crystal & system & functional & remark & mean length of the stretching bonds [Å] \\
\hline
α-cristobalite SiO$_{2}$(101) surface with 4.9 single silanol groups per nm² & band of the Si-O stretch of OH bonded to Si (mixed with the motion of the slab's own bonds; the higher in wavenumber of 2 such; 2 modes per cell) at the reacting site after the step O-SiMe3* + HfCl4 → O-HfCl3* + SiMe3Cl (earlier: SiMe3(NMe2) binds at O-H and loses NMe2 as HNMe2), 1.6 nm² per periodic cell & rev-vdW-DF2 & the product may have lower forms & 1.629 \\
β-Si$_{3}$N$_{4}$(0001) covered with NH$_{2}$ (6.0 nm⁻²) and NH (6.0 nm⁻²) & band of the Si-N stretch of NH2 bonded to Si (one mode per cell) at the reacting site after the step N-H* + SiMe3Cl → N-SiMe2Cl* + CH4, 1.5 nm² per periodic cell & rev-vdW-DF2 & the product may have lower forms & 1.736 \\